Y2BiO2 (I4/mmm, No. 139); GGA-PBEsol (remark: doubtful); D(E) averaged from about 0.2 eV below to about 0.2 eV above E_F: 0.118 states/eV per atom
ZrSnO4 (Cmmm, No. 65); GGA-PBEsol; calculated density: 6.052 g cm⁻³; average nearest-neighbor distance: 2.080 Å; lattice parameter a: 6.805 Å; b lattice parameter: 6.871 Å; length of lattice vector c: 3.215 Å; average distance from the Zr site to its 6 nearest neighbors: 2.092 Å